DFT results

a-InZnO (In:Zn = 1:5), O atom (bonded to 1 In and 3 Zn; 2.81 Å from the defect) at interstitial H (charge -1; as H on metal; nearest metals Zn at 1.7 Å, Zn at 1.7 Å, Zn at 1.7 Å, Zn at 3.3 Å and Zn at 3.4 Å) by HSE06 on r²SCAN geometries (remark: such values missed their lab check; a learned potential made the glass; usually not the lowest form at this charge) -> C_Q (e²qQ/h) of ¹⁷O 2.18 MHz
a-InGaO (In:Ga = 2:1), O atom (neighbours Ga at 1.93 Å (which has 6 O), Ga at 2.02 Å (5 O), In at 2.22 Å (6 O), In at 2.23 Å (6 O); 3.0 Å from the defect) at an O vacancy (charge +2; the missing O was bonded to 2 In and 1 Ga; nearest metals Ga at 2.0 Å, In at 2.2 Å, In at 2.6 Å, In at 3.0 Å and Ga at 3.4 Å) by LAK on r²SCAN geometries (remark: such values missed their lab check; a learned potential made the glass; the sign means little, as η is near 1) -> C_Q (e²qQ/h) of ¹⁷O 2.07 MHz, asymmetry parameter η of the electric field gradient tensor 0.93
amorphous In2O3, O atom (bonded to 3 In; 2.87 Å from the defect) at two interstitial H from a split H2 (charge 0; as one H on metal and a hydroxyl; the metals nearest to either H are In at 1.9 Å, In at 2.1 Å, In at 2.6 Å, In at 2.6 Å and In at 3.1 Å) by HSE06 on r²SCAN geometries (remark: such values missed their lab check; a learned potential made the glass; includes a lasting rearrangement of the glass) -> C_Q (e²qQ/h) of ¹⁷O 5.57 MHz
amorphous In-Ga-Zn oxide (In:Ga:Zn = 3:2:1), O atom (bonded to 2 In and 1 Ga; 3.36 Å from the defect) at an O vacancy holding one H (charge +1; as H on metal; the missing O was bonded to 3 In; nearest metals In at 2.0 Å, In at 2.5 Å, In at 3.2 Å, In at 3.3 Å and Ga at 3.5 Å) by r²SCAN (remark: such values missed their lab check; a learned potential made the glass) -> C_Q (e²qQ/h) of ¹⁷O 5.91 MHz, asymmetry parameter η of the electric field gradient tensor 0.64